Calculations on trigonal Y2LuScO6 (#156) (P3m1 ordering, 10% unlike pairs) with SevenNet-l3i5 (machine-learned potential) yield a configurational energy relative to the ordered P3m1 structure containing 20% unlike pairs of -1.343 meV per atom.
With PBEsol, we obtain for tetragonal Cs2CuAsF6 (#123) (remark: doubtful) a polycrystalline shear modulus in the Voigt-Reuss-Hill approximation of 17.39 GPa, an E_VRH of 45.27 GPa, a single-crystal elastic constant C11 of 94.89 GPa, a single-crystal elastic constant C12 of 58.08 GPa, a single-crystal elastic constant C13 of 24.79 GPa and a single-crystal elastic constant C33 of 28.27 GPa.
Calculations on monoclinic MnPb3Se2Te2 (#6) with PBEsol (remark: not the ground state) yield an E_f of -0.3 eV per atom.
With PET-OMat-S (machine-learned potential), we obtain for WMoN2 (P-3m1) a B0 of 351 GPa.
Calculations on corundum-type In2O3 with PBE yield an energy relative to the Ia-3 phase of 29.40 meV per atom.
With PET-OMAD-S (machine-learned potential), we obtain for monoclinic Pt2Ru2GeSi3 (#6) (+3% (001) biaxial strain, out-of-plane dimension fixed) a strain energy Es of 33.06 meV per atom and a mean biaxial stress (tension positive) of 11.45 GPa.
With LDA, we obtain for tetragonal Sn3CuO4 (#99) (remark: doubtful: the run may have ended in a false, metastable or unconverged electronic or spin state) an electronic density of states near the Fermi level (within about 0.2 eV) of 0.352 states/eV per atom, a spin polarisation near the Fermi level of 4.07 % and a largest on-site spin moment of 0.164 μ_B.
Calculations on tetragonal La2IrIn8 (#123) (+3.6% (001) biaxial strain, out-of-plane dimension fixed) with PBEsol yield an electronic density of states near the Fermi level (within about 0.4 eV) of 0.447 states/eV per atom, a strain energy Es of 27.90 meV per atom and a mean biaxial stress (tension positive) of 5.061 GPa.
Calculations on inverse perovskite Sc3AlC with PBE yield an electronic density of states near the Fermi level (within about 0.2 eV) of 0.197 states/eV per atom, a polycrystalline shear modulus in the Voigt-Reuss-Hill approximation of 84.77 GPa, an E_VRH of 199.0 GPa, a single-crystal elastic constant C11 of 223.6 GPa, a single-crystal elastic constant C12 of 40.63 GPa and a single-crystal elastic constant C44 of 80.57 GPa.
Calculations on cubic HfNbC2 (#227) with LDA yield an electronic density of states near the Fermi level (within about 0.4 eV) of 0.303 states/eV per atom and a configurational energy (R-3m ordering taken as zero) of -0.467 meV per atom.
Calculations on a freestanding sheet of SnGeO4 (uniaxial strain of +1.6% parallel to the shortest primitive vector, no Poisson relaxation) with PBE yield a strain energy Es of 2.500 meV per atom and a 2D uniaxial stress σ (positive in tension) of 2.006 N/m.
With PBE, we obtain for SrHgPI (Pmm2) a B0 of 21 GPa.
Calculations on tetragonal BaPbF4 (#129) with PET-MAD-S 1.6+D3(BJ) (machine-learned potential) yield a polycrystalline shear modulus in the Voigt-Reuss-Hill approximation of 16.23 GPa, an E_VRH of 41.34 GPa, a single-crystal elastic constant C11 of 102.7 GPa, a single-crystal elastic constant C12 of 0.80 GPa, a single-crystal elastic constant C13 of 23.87 GPa and a single-crystal elastic constant C33 of 24.52 GPa.
Calculations on a freestanding sheet of BiSbTe3 (-3% in-plane biaxial strain) with PBEsol yield an effective mass of electrons of 0.11 m_e.
Calculations on monoclinic Pt2TeSe3 (#10) (+2% (001) biaxial strain) with PBE+D3(BJ) yield a cell volume per atom of 21 A^3/atom.
With LDA, we obtain for orthorhombic Zr3Ti3In2C2 (#47) an E_f of -0.6 eV per atom.